First-principles data

triclinic InAl2Sb3 (space group P1, No. 1) by r²SCAN+D3(BJ)-ATM → hole mass (harmonic mean over directions) 0.160 m_e
orthorhombic PtNi2 (space group Immm, No. 71) by PET-OMat-S (machine-learned potential) → formation energy -0.08 eV/atom
rhombohedral Na2TaNbO6 (space group R3, No. 146) by PBE → elastic constant C33 193.9 GPa, elastic constant C44 44.91 GPa
hexagonal Na4CaCS (space group P-6m2, No. 187) by SevenNet-l3i5 (machine-learned potential) → lowest optical phonon at the zone centre (negative if imaginary) 70.04 cm⁻¹